Computed values

Compound & Space group & Functional & Minimum optical phonon frequency ω$_{min}$ at the Γ point (imaginary modes negative) [cm-1] \\
\hline
Y$_{2}$CoAl$_{8}$ & #123 & r²SCAN+rVV10 & 115.7 \\